Simulation summary

| Compound | Space group | Case | Method | Remark | Result |
|---|---|---|---|---|---|
| MnFe3Co | #8 | (010) surface plane, 5.9 Å thick layer | PBEsol | - | mean nearest-neighbour distance 2.374 Å; z_max − z_min of the slab's atomic positions 3.919 Å; closest atom–atom distance 2.351 Å |
| Al2B2P3Sb | #160 | - | PBEsol | - | mh* (harmonic average over directions) 0.304 mₑ; shear modulus (VRH average) 60.01 GPa; aggregate Young's modulus Y (VRH) 149.8 GPa; C11 181.1 GPa; C12 51.89 GPa |
| GaAl2N3 | - | thin film exposing the (010) face, roughly 14 Å in thickness, a {110} face of the cubic parent, outermost aluminum substituted with boron | PBEsol | - | mean nearest-neighbour distance 1.811 Å; geometric thickness (center to center of the outermost atoms) 12.11 Å; substituent–host NN distance in the slab 1.511 Å |
| Ag2SnBiTe4 | #10 | point defect Sb_Bi, on 1 of 4 sublattice sites | r2SCAN | - | N(E) within ~0.4 eV of EF 0.273 states/eV per atom |
| Hf4ZrC2N3 | I4mm | neutral Zr vacancy, 50-atom cell | r2SCAN+SOC | - | N(E) within ~0.4 eV of EF 0.231 states/eV per atom |
| MgY5Sc4 | #123 | point defect Mg_i^{0}, 40 atoms per supercell, pure elements as reference | r2SCAN | doubtful: it includes the strain energy of another functional's geometry | ΔEf 1.84 eV |
| Ti2RhPtGa2 | #187 | point defect Nb_Ti, 16.7% Nb-doped | r2SCAN | - | length of lattice vector a 4.398 Å; lattice parameter c 5.357 Å; doped-site bond distance d_avg, averaged over the 14 nearest neighbours 2.845 Å; change in average atomic volume 0.665 % |
| MoSeTe | Imm2 | Bi substituting for Se (site 2 of 2), 1 in 8 | r2SCAN+rVV10 | - | length of lattice vector a 3.429 Å; lattice constant b 28.01 Å; lattice parameter c 5.917 Å; doped-site bond distance d_avg, averaged over the 3 nearest neighbours 2.867 Å; change in average atomic volume 1.874 % |